Computed values

Calculations on HgMgS₂SeZn (space group Pm) with vdW-DF3-opt1 yield an energy relative to the composition-weighted average of HgZn₂S₂Se and HgMg₂S₂Se in their R3m forms of 6.468 meV per atom.